## hexagonal W₅N₆(21-30) surface [P6₃/mcm]
r²SCAN results
surface energy per unit area: 2.98 J m⁻²